{"compound": "SiO2 (silicon(IV) oxide)", "system": "struck Si lattice atom, α-quartz structure, PKA coordinated by 4 O, 180-atom supercell, T = 0 K, recoil direction ~3° from [0001] and 42° from the direction to a bonded neighbor, impact parameter 0.9 Å to the O atom 4.3 Å ahead", "method": "r²SCAN molecular dynamics", "remark": "this method missed its lab check in oxides; a lower window of damage may have been missed; from the kinematics of one head-on collision with a free atom", "minimum Xe ion energy to give the threshold recoil (for any lasting damage) [eV]": 77.2, "minimum electron energy to give the threshold recoil (for any lasting damage) [keV]": 409}
{"compound": "amorphous In-Ga-Zn oxide (In:Ga:Zn = 3:1:2)", "system": "O atom (bonded to 1 In and 2 Ga; 3.16 Å from the defect) at an O vacancy holding two H (charge 0; as two H on metals; the missing O was bonded to 1 In and 2 Zn; nearest metals Zn at 2.0 Å, In at 2.0 Å, Zn at 2.3 Å, In at 3.2 Å and Ga at 3.5 Å)", "method": "r²SCAN", "remark": "such values missed their lab check; a learned potential made the glass", "quadrupole coupling C_Q of ¹⁷O [MHz]": 5.16, "field-gradient asymmetry η": 0.29}
{"compound": "ligand exchange reaction [Mo(H2O)6]³⁺ + H3SiO4⁻ → [Mo(H3SiO4)(H2O)5]²⁺ + H2O in water", "system": "ligand, in any protonation state: silicate", "method": "PBE0-D3(BJ)/SMD//B3LYP-D4 with 12 explicit outer waters", "remark": "the same calculation in ωB97M-V/SMD missed its lab check; the method's mean absolute error on like measurements is 3.3 log units", "log10 of the binding constant at 25 °C": 6.0}
{"compound": "RuCp2 adsorbed on bare NiSi(010), in the setting Pnma, whose b is the shortest axis", "system": "coverage 0.89 per nm², intact", "method": "r²SCAN+rVV10", "remark": "partly dissociated, with a bond stretched by over 18%; the thin slab distorts; the surface is metastable, as it has a lower form", "deformation energy of the surface [eV]": 0.27, "deformation energy of the adsorbate [eV]": 5.57, "interaction energy of the deformed adsorbate and surface [eV]": -8.07, "nonlocal dispersion term of the adsorption energy [eV]": -0.88}
{"compound": "Fd-3m diamond containing 2.8×10²¹ cm⁻³ of substitutional Sb (1.56% of all C sites)", "system": "periodically doped with neutral impurities, r2SCAN cell parameters from before doping, excluding SOC", "method": "TASK on r²SCAN geometries", "remark": "not checked against measurements", "shift on doping of the lowest level into which the conduction band edge splits [eV]": -0.304, "spectral weight of the lowest level into which the conduction band edge splits [%]": 48, "shift on doping of the second-lowest level into which the conduction band edge splits [eV]": -0.061, "spectral weight of the second-lowest level into which the conduction band edge splits [%]": 47}
{"compound": "amorphous indium gallium zinc oxide with an atomic ratio of In:Ga:Zn = 1:1:4", "system": "O atom (bonded to 2 In and 1 Ga; 3.08 Å from the defect) at an O vacancy (charge +2; the missing O was bonded to 1 In and 3 Zn; nearest metals Zn at 1.8 Å, Zn at 2.0 Å, Zn at 2.2 Å, In at 2.4 Å and Ga at 3.5 Å)", "method": "r²SCAN", "remark": "such values missed their lab check; a learned potential made the glass", "quadrupole coupling C_Q of ¹⁷O [MHz]": 4.21, "field-gradient asymmetry η": 0.84}
{"compound": "CH3 adsorbed on Si-terminated PtSi(011) (axes b < a < c) precovered with 4.4 PF3 per nm²", "system": "slab cell with a surface area of 1.58 nm²", "method": "rev-vdW-DF2", "remark": "the layer rearranges into a lower form than its reference; an adsorbed state may be short-lived; the search may have missed a lower arrangement of the layer", "shortest bond from adsorbate C to surface Si [Å]": 1.89, "C-H bond length within the adsorbate [Å]": 1.10}
{"compound": "β-Si3N4(0001) with 6.0 F and 6.0 NH per nm²", "system": "C atom (in C11H13Hf; bonded to H, 2 C and Hf; one of 10 alike) of reacted HfCp2Me2 (split into C11H13FHf (with F from the slab, with no bond to the surface) and CH3 (on Si)), coverage 0.67 per nm²", "method": "r²SCAN on r²SCAN+rVV10 geometries", "remark": "other products may be lower", "Bader charge of C (ground state) [e]": -0.08, "Bader charge of C (with the core hole, counting its charge) [e]": -1.27, "adsorbate's gain of Bader electrons with the core hole (which overstates the charge transfer)": 0.08, "range of the initial-state C 1s shifts over the like atoms (highest less lowest) [eV]": 0.28}
{"compound": "a-HfOF2", "system": "ligand transfer F* + Si(CH3)4 → CH3* + SiF(CH3)3, which hands CH3 to a top Hf atom (originally bonded to 6 F), 1.39 nm² slab cell", "method": "transition-state theory on ωB97M-V//r²SCAN+rVV10", "remark": "r2SCAN+rVV10 missed its lab check on barriers; a higher saddle may lie on the way; one site of one small amorphous model; the barrier may be largely the molecule's release from another site", "log10 of the rate constant of crossing the barrier in s⁻¹ (from the adsorbed state, 150 °C)": -12.2, "log10 of the rate constant of crossing the barrier in s⁻¹ (from the adsorbed state, 250 °C)": -7.6, "log10 of the rate constant of crossing the barrier in s⁻¹ (from the adsorbed state, 350 °C)": -4.5}
{"compound": "GaAs (gallium monoarsenide)", "system": "(V_As–Se_As) defect complex, ground-state configuration along the migration path", "method": "r²SCAN", "remark": "a rival form or path lies close; this method missed its lab check", "relaxation volume (charge -2, Fermi level at the valence band top) [Å³]": -6.9, "relaxation volume (charge -2, Fermi level at the conduction band bottom) [Å³]": -42.3}
{"compound": "uncovered (110) surface of SnO2 with the rutile structure", "system": "ordered monolayer of the sulfonic acid C10H5F17O3S (R-SO3H → RSO3* + H*, R = 1H,1H,2H,2H-perfluorodecyl, H* on a surface anion), surface density 1.86 molecules per nm², 2 in each cell", "method": "optB88-vdW on rev-vdW-DF2 geometries", "remark": "not checked against measurements; sensitive to the slab's thickness", "reaction energy per molecule (from the uncoated surface and the gas, negative if favourable) [eV]": -4.17}
{"compound": "Mo3Al", "space_group": "Pm-3n", "system": "Cd on Al's site", "method": "PBEsol on r²SCAN geometries", "remark": "not checked against measurements", "solution energy (against bulk Cd and bulk Al) [eV]": 2.19}
{"compound": "reaction Al(N(CH3)2)3* + ZrBr4* → Al(N(CH3)2)3Br* + ZrBr3* on Al-terminated D023-ZrAl3(110)", "method": "harmonic transition-state theory on optB88-vdW//rev-vdW-DF2", "remark": "the same calculation in rev-vdW-DF2 missed its lab check on barriers", "log10 of the forward rate constant in s⁻¹ (200 °C, per site at unit coverages)": -0.4, "log10 of the forward rate constant in s⁻¹ (300 °C, per site at unit coverages)": 2.0, "log10 of the forward rate constant in s⁻¹ (400 °C, per site at unit coverages)": 3.7, "log10 of the backward rate constant in s⁻¹ (300 °C, per site at unit coverages)": 9.7}
{"compound": "monoclinic hafnium(IV) oxide", "space_group": "P21/c, No. 14", "system": "(In_Hf–F_O) defect complex, global-minimum configuration found for each charge state", "method": "r²SCAN", "remark": "not checked against measurements", "relaxation volume (charge -2, Fermi level at the valence band top) [Å³]": 9.4, "relaxation volume (charge -2, Fermi level at the conduction band bottom) [Å³]": 7.7, "slope of the formation energy with tensile biaxial strain in the (001) plane (charge -2, Fermi level at the valence band top) [meV/%]": -23, "slope of the formation energy with tensile strain under uniaxial stress along [100] (charge -2, Fermi level at the valence band top) [meV/%]": -53}
{"compound": "amorphous GaZnO_x (Ga/Zn = 1/1)", "system": "Ga atom (bonded to 4 O; 3.91 Å from the defect) at interstitial H (charge -1; as H on metal; nearest metals Zn at 1.6 Å, Ga at 1.8 Å, Zn at 2.4 Å, Ga at 3.0 Å and Zn at 3.1 Å)", "method": "r²SCAN", "remark": "such values missed their lab check; a learned potential made the glass; usually not the lowest form at this charge", "quadrupole coupling C_Q of ⁷¹Ga [MHz]": -7.6, "field-gradient asymmetry η": 0.51}
{"compound": "hydroxylated α-Al2O3 substrate, (0001) face, bridging OH site density 15.3 nm⁻²", "system": "reaction O-H* + MoOCl4 → O-MoOCl3* + HCl (first ligand exchange), in-plane supercell area 1.37 nm²", "method": "RPBE//r²SCAN+rVV10", "remark": "r2SCAN+rVV10 missed its lab check on barriers; a lower path may exist; the path ends above the lowest product, and the step's own rise may be far lower", "overall barrier (largest rise from any state to a later one, desorption included) [eV]": 1.02}